First-principles data

Task: estimate the r²SCAN result for a Ga atom (neighbours O at 1.81, 1.83 and 1.87 Å; nearest metal Ga at 3.12 Å; 1.88 Å from the defect) with the most spin in its sphere at an O vacancy (charge +1; the missing O was bonded to 2 Ga and 1 Zn; nearest metals Ga at 1.9 Å, Zn at 1.9 Å, Ga at 1.9 Å, Ga at 3.1 Å and Ga at 3.3 Å) in amorphous mixed oxide of indium, gallium and zinc in the atomic proportions 1:2:1 (remark: not checked against measurements; a learned potential made the glass; the structure isn't a minimum in HSE06; this method's Ga and In couplings were 30 to 70% too small in two measured radicals; the isotropic part lacks core polarization; this form is never the stable one in HSE06).
Answer: a_iso for ⁶⁹Ga 887 MHz, smallest-magnitude ⁶⁹Ga A-tensor principal value 841 MHz, principal ⁶⁹Ga hyperfine coupling constant of intermediate magnitude 841 MHz and ⁶⁹Ga hyperfine principal value (largest in magnitude) 979 MHz

Task: estimate the r²SCAN result for an O atom (neighbours Ga at 1.84 Å (which has 4 O), In at 2.10 Å (6 O), In at 2.12 Å (5 O); 2.5 Å from the defect) at interstitial H (charge -1; as H on metal; nearest metals Zn at 1.8 Å, In at 2.0 Å, In at 2.4 Å, Ga at 2.7 Å and Ga at 2.7 Å) in a-InGaZnO4 cooled at a rate of 3 × 10¹² K/s (remark: not checked against measurements; a learned potential made the glass; usually not the lowest form at this charge; without the cell's charged background, about 0.2 eV higher per unit of positive charge; with the core hole its sign may differ).
Answer: O 1s binding energy shift without final-state effects, relative to the O average in the defect-free film -0.27 eV and O 1s binding energy shift in the initial-state approximation, relative to the same atom without the defect -0.48 eV

Q: What does harmonic transition-state theory on rev-vdW-DF2 give for the bond scission of adsorbed CFO that gives CF* and O* on iridium (211) (remark: this method missed its lab check on barriers)?
A: The log10(kf/s⁻¹) at 200 °C is -4.1, the log10(kf/s⁻¹) at 300 °C is -1.2, the log10(kf/s⁻¹) at 400 °C is 0.8 and the log10 kb (s⁻¹ per site, unit coverages) at 300 °C is -1.8.

Q: What does HSE06 ΔSCF on r2SCAN+rVV10 geometries give for a Cl atom (no bond to the surface; accepting 3 H bonds from N) of reacted HCl (split into Cl (with no bond to the surface) and H (on N)) on AlN(0001) slab with a mixed top termination of 75% Al–NH2 and 25% Al–NH3 (adsorbed at a surface density of 1.00 × 10¹⁴ per cm²) (remark: not checked against measurements; the slab has an unscreened polarization field; other products may be lower)?
A: The Cl 2p3/2 BE shift (reference: Cl attached to H in HCl vapor) is -6.68 eV.

Q: What does r²SCAN give for the hafnium vacancy in m-HfO2 (net charge -4 e) (remark: such values missed their lab check)?
A: The O 1s EB(defective) − EB(pristine) in the initial-state picture for an atom 3.6 Å from the defect centre is -0.81 eV and the O 1s EB(defective) − EB(pristine) in the initial-state picture for an atom 3.7 Å from the defect centre is -0.77 eV.

Q: What does transition-state theory on optB88-vdW//r2SCAN+rVV10 give for dichlorobis(cyclopentadienyl)hafnium adsorbed on a full inhibitor layer of (dimethylamino)trimethylsilane (bound by SiMe3(NMe2) → SiC5H14N* + ½ H2; 2.0 per nm²), less one molecule per cell, on clean (110) surface of tungsten (supercell area 1.48 nm², p_gas = 10 Pa) (remark: not checked against measurements; with estimated vibrations)?
A: The log10(equilibrium coverage) of the molecularly adsorbed species at 250 °C, as a fraction of sites and with reactions neglected is 0.0.

Task: estimate the transition-state theory on r2SCAN+rVV10 result for the reaction [C4H9S]* + InMe3 → Me* + [C4H9S]InMe2 (InMe3 = trimethylindium) at a full inhibitor layer of butanethiol (bound by BuSH → C4H9S* + ½ H2; 5.9 per nm²) on clean (110) surface of molybdenum (supercell area 1.54 nm², p_gas = 10 Pa) (remark: not checked against measurements; from a constrained structure, not a true saddle; the top may be a constrained point on the way into the layer; with estimated vibrations).
Answer: Arrhenius Ea of the reaction from the adsorbed state at 250 °C 3.00 eV, log10(ν / s⁻¹) of the reaction out of the adsorbed state at 250 °C 12.1, log10(k/s⁻¹) from the adsorbed state at 250 °C -16.8 and decadic logarithm of the reaction probability per incident molecule at 250 °C -29.8

Task: estimate the rev-vdW-DF2 result for GaMe3 adsorbed on bare TiN(111), ending in Ti (coverage 1.08 per nm², intact) (remark: at best metastable, as a reacted form is lower in r2SCAN+rVV10).
Answer: shortest bond from adsorbate Ga to surface Ti 2.68 Å